{"compound": "the reaction SiH2I2* → SiH2I* + I* on Si-terminated C54-TiSi2(111)", "method": "harmonic transition-state theory on optB88-vdW//rev-vdW-DF2", "remark": "the same calculation in rev-vdW-DF2 missed its lab check on barriers; it probably has a faster way to split", "log10 of the reverse rate constant in s⁻¹ at 300 °C, per site at unit coverages": 1.4, "log10 γ at 300 °C, γ = reaction probability per gas-surface collision": -2.9}